Calculated properties

FrSnSbTe3 (P21/m); r2SCAN+rVV10; volume: 40.6 Å³ per atom
Cs2 F12 Na1 V3 (R$\bar{3}$, no. 148); r2SCAN+U; volume: 16.4 Å³ per atom
Sc2Zn15In2 (R-3m); r²SCAN; volume: 15.9 Å³ per atom
Pd1 Si1 Sr2 (R3m, no. 160); r2SCAN+rVV10; volume: 32.7 Å³ per atom